DFT results

When the ordered BaHf0.25Ti0.75O3 (110) surface in I4mm, #107 (terminated by half a plane of O, with Ba2Ti2O2 beneath, from the bulk band edges) is calculated with DFT-HSE06, the electron affinity (EA) is 3.09 eV. We ran DFT-r2SCAN on the MgPdO3 (10-14) surface in R3c, #161 (terminated by half a plane of O, with O and Mg beneath, from the bulk band edges) and found that its electron affinity (EA) is 6.02 eV. We ran DFT-HSE06 on the (001) facet of anglesite (lead sulfate) in Pnma, #62 (O-terminated, with O and Pb beneath, from the bulk band edges) and found that its electron affinity (EA) is 2.81 eV. We ran DFT-HSE06 on the (001) surface of Cu2GaAlTe4 in I-4 (ending in Ga (out of CuGa) over 2 Te, from the bulk band edges) and found that its electron affinity (EA) is 3.46 eV. When the AgCuZrTe3 (20-1) surface in C2/m, #12 (Te-terminated, with Te and Zr beneath, from the bulk band edges) is calculated with DFT-HSE06, the electron affinity (EA) is 4.32 eV. When the (114) surface of AgIn3P2Te2 in P-4m2 (ending in In over PTe, from the bulk band edges) is calculated with r2SCAN+rVV10, the electron affinity (EA) is 4.65 eV. When the Ba2NdBiO6 (11-1) surface in C2/m, #12 (O-terminated, with NdBiO2 beneath, from the bulk band edges) is calculated with DFT-HSE06 (remark: 4f levels left out), the electron affinity (EA) is 2.42 eV. When the Zn3Te2Se (13-3) surface in Cc, #9 (Zn-terminated, with Zn4Te4Se2 beneath, from the bulk band edges) is calculated with r2SCAN+rVV10, the electron affinity (EA) is 3.79 eV.